Crystal & System & Method & Remark & Isotropic hyperfine parameter a(⁶⁹Ga) [MHz] & Anisotropic part (A∥ − a$_{iso}$)/2 of the ⁶⁹Ga hyperfine interaction [MHz] \\
\hline
wurtzite GaN & nearest-neighbor Fe$_{Ga}$–Li$_{Ga}$ pair, charge -2, spin 5/2, about Cs symmetry, nucleus: Ga with 4 N at 1.88 to 1.99 Å, 3.14 Å from the atom with the most spin, mean of 2 alike & PBEsol on HSE06 geometries & the isotropic part lacks core polarization & 23.1 & 1.74 \\